Simulation summary

[r²SCAN with HSE06 band edges] Ga2Sr3P4 (C2/c), Si substitutional on Ga: emission width at 300 K (hole capture at charge 0) = 0.26 eV